First-principles data

1. nitrogen-vacancy–chlorine complex near the interface of Al2O3-capped Al0.25Ga0.75N(0001), 1.5 Å inside Al0.25Ga0.75N from interface 1, Al2O3/Al0.25Ga0.75N on the (0001) Ga face: hybrid DFT (HSE06) (remark: one site in one model; not checked against measurements) Eb(Cl) at constant q = 0 (vs. free Cl atom, Eb > 0 means bound) 1.15 eV
2. an As dangling bond (backed by three Ga) with added Cl near the interface of HfO2 on GaAs(110), 1.1 Å into the GaAs from interface 2, the lower (110) face of GaAs against HfO2: hybrid DFT (HSE06) (remark: one site in one model; the site was built around H, so may be tight; a lower structure may be missing; the passivant also bonds to other atoms; a nearby site is lower; a lower state of another sort isn't counted; not checked against measurements) Eb(Cl) at constant q = 0 (vs. free Cl atom, Eb > 0 means bound) 2.29 eV
3. O vacancy with added Cl near the amorphous La2O3/amorphous SiO2 interface, z = 1.8 Å into amorphous La2O3, with z = 0 at interface 1: HISS (remark: one site in one model; not checked against measurements) Eb(Cl) at constant q = 0 (vs. free Cl atom, Eb > 0 means bound) 5.35 eV